Simulation summary

Formula	Symmetry	Case	Functional	Remark	Electron effective mass [m_e]
InGa<sub>5</sub>N<sub>6</sub>	Cm	+2% [100] uniaxial strain	GLLB-SC	-	0.16
lithium gallate (LiGaO<sub>2</sub>)	Pna2<sub>1</sub>	+1% biaxial strain in (010), no Poisson relaxation	mBJ	-	0.51
Cu<sub>3</sub>In<sub>2</sub>AlO<sub>6</sub>	C2/m	+4.5% [001] uniaxial strain	PBEsol+D3	-	0.48
Sc2BiSbSe4Te2	-	sheet, +1% biaxial strain in its plane	r²SCAN	-	0.21
Ba<sub>2</sub>ZrTiO<sub>6</sub>	P4/mmm	-	vdW-DF-C09	-	0.60
In<sub>2</sub>AlGaO<sub>6</sub>	R3	-	GLLB-SC	-	0.29
K3Sb	P63/mmc	at 2 GPa	r²SCAN	-	0.19
α-rhodium(III) oxide	-	biaxial ε<sub>∥</sub> = +1%, (0001) plane	r²SCAN+D3(BJ)	-	2.42
GeBi<sub>2</sub>Te<sub>4</sub>	R-3m	biaxial ε<sub>∥</sub> = -1%, (0001) plane	rev-vdW-DF2	doubtful	0.12
HfSiC<sub>2</sub>	P3m1	-	RPBE	doubtful	0.66
YAlSe<sub>3</sub>	R32	-	PBEsol	-	0.64
Pb<sub>2</sub>ZrGeO<sub>6</sub>	Pmm2	-	LDA	-	0.75
Pb<sub>5</sub>SSe<sub>4</sub>	R3m	-	LDA	-	0.33
Bi2InSbSe6	R3m	-	LDA	doubtful	0.22
Zn<sub>4</sub>S<sub>3</sub>Se	Pm	-	LDA	-	0.16
KV2O5	Pmmn	-	PBE	doubtful	2.34
ZnPdO<sub>2</sub>	Pmna	biaxial ε<sub>∥</sub> = -2%, (010) plane	PBE	-	0.53
hexagonal lanthana	P-3m1	+2% [0001] uniaxial strain	PBE	-	1.48
Rb<sub>2</sub>Ca<sub>2</sub>AsSb	P4mm	-	PBEsol	-	0.22
GeSiN<sub>2</sub>O	Cm	-2.25% biaxial strain in (100), no Poisson relaxation	r²SCAN	-	0.42
Sn<sub>2</sub>GeSi<sub>5</sub>	Cmm2	-	r²SCAN	doubtful	0.13
Hf3ZrO8	Cmmm	at 5 GPa	r²SCAN	doubtful	0.97
SrCdF4	P4/mmm	-	PBE	-	0.51
ZrSi<sub>5</sub>N<sub>8</sub>	I-4	-	GFN1-xTB (tight binding)	-	4.13